| Compound | Space group | Case | Method | Remark | Binding energy (positive for attraction) [eV] |
|---|---|---|---|---|---|
| copper (Cu) | Fm-3m, No. 225 | Ni_Cu + B_i defect complex, 3.13 Å pair in a 108-site cell, 3 host atoms common to both first shells, B–Cu coordination number 6 | PBEsol on rescaled r2SCAN geometries | not checked against measurements; the lone B has another site of nearly the same energy; may not be converged with the k-mesh | -0.017 |